hafnium zirconium niobium selenide HfZr2NbSe8 in P2/m by r²SCAN+rVV10 (remark: doubtful: it includes the strain energy of another functional's geometry) -> heat of formation -1.39 eV atom⁻¹
Cu4FeSi2S7 in C2 by DFT-PBEsol (remark: not the ground state) -> net magnetization 0.29 Bohr magnetons per atom
Ca3AsBrCl2 in P4/mmm by DFT (r2SCAN) -> calculated lowest direct bandgap 2.062 eV
NbMn2Fe in P4/mmm by MS1 (remark: doubtful: it includes the strain energy of another functional's geometry) -> heat of formation 0.14 eV atom⁻¹
calcium zinc oxide Ca4ZnO5 in I4, biaxial ε∥ = +0.5%, (001) plane by hybrid DFT (HSE06) -> ε⊥ (normal to the (001) plane) -0.349 %
BaAl2Ga2O7 in P63/m, at 1.5 GPa by RS-DDH -> calculated band gap 7.11 eV
zinc cadmium selenide ZnCdSe4 in P2_1/c by SevenNet-l3i5 (machine-learned potential) -> GH 14.14 GPa, Young's modulus (Voigt–Reuss–Hill average) 38.98 GPa, Poisson's ratio νH in the Hill approximation 0.378, longitudinal wave speed cL in a polycrystal 3.522 km/s, transverse elastic wave velocity in the polycrystal 1.559 km/s, Debye temperature derived from elastic moduli 182.9 K
AuAg4 in Immm by DFT-PBEsol -> DOS near EF (about ±0.2 eV) 0.251 states/eV per atom
silver gallium sulfide AgGaS2 in R3m, in the unit cell of AgAlS2 by DFT-PBEsol -> direction-averaged hole mass mh (harmonic mean) 0.572 m_0, median optical transition energy 4.557 eV
niobium telluride NbTe2 in P6_3/mmc by HSE06+D3(BJ) -> DOS near EF (about ±0.4 eV) 0.541 states/eV per atom
hafnium iridium germanide HfIr6Ge6 in P6/mmm by DFT-PBEsol -> heat of formation -0.26 eV atom⁻¹
V-Ru-Zn compound VRu2Zn in Fm-3m by DFT (r2SCAN) -> DOS near EF (about ±0.2 eV) 0.837 states/eV per atom, Fermi velocity averaged over the Fermi surface 3.515 10⁵ m/s, GH 97.00 GPa, Young's modulus (Voigt–Reuss–Hill average) 257.6 GPa, second-order elastic constant C11 337.9 GPa, second-order elastic constant C12 204.8 GPa
Hf2TiCrN4 in Cmmm by SOGGA11 -> net magnetization 0.17 Bohr magnetons per atom
Co-Cu compound CoCu3 in P4/nmm by HISS (remark: doubtful) -> maximum local spin moment 1.845 μB
Zr-Ni-Cu compound Zr2Ni3Cu3 in R32 by EAM (force field) (remark: without LO-TO splitting) -> highest-frequency Γ mode without LO–TO splitting 302 1/cm
MgNiPt3S5O3 in Cm by r²SCAN+rVV10 -> heat of formation -0.66 eV atom⁻¹
Ag2HgGeS2Te2 in C2 by PET-OMat-S (machine-learned potential) -> energy relative to the ordered Fmm2 structure -5.014 meV per atom
gallium bromide GaBr2 in C2/m, under 3 GPa by SOGGA11 -> electron band mass 0.40 m_0
Al4PBiSb2 in I-42m by MACE-MPA-0 (machine-learned potential) -> softest optical mode frequency at q = 0 (negative if unstable) 51.21 1/cm
GaB4P4Sb in Imm2 by DFT (r2SCAN) -> a 3.410 Å, unit-cell parameter b 3.413 Å, c lattice constant 24.75 Å, crystallographic density Dx 4.135 g/cm^3, ⟨dNN⟩ 2.062 Å
V-Ru compound V10Ru in C2/m, biaxial ε∥ = -1%, (001) plane by hybrid DFT (HSE06) -> average volume per atom 12.9 Å3/atom
anti-CdCl2-type Cs2O in R-3m, biaxial ε∥ = -1.5%, (0001) plane by PET-OMat-S (machine-learned potential) -> softest optical mode frequency at q = 0 (negative if unstable) 52.26 1/cm
Pd-In compound Pd7In in I4/mmm, under 2.5 GPa by DFT (r2SCAN) -> a 3.933 Å, c lattice constant 15.80 Å, crystallographic density Dx 11.68 g/cm^3, ⟨dNN⟩ 2.770 Å, shortest center-to-vertex distance in the In coordination polyhedron 2.781 Å, largest In–ligand distance in the first coordination shell 2.803 Å
sodium tungsten oxide Na3WO4 in I-42m by DFT-PBEsol (remark: doubtful: a missing or small moment may come from starting with too little spin, or none) -> DOS near EF (about ±0.2 eV) 0.422 states/eV per atom